Mg2TiS4 (space group P-3m1); r2SCAN; formation energy -1.52 eV/atom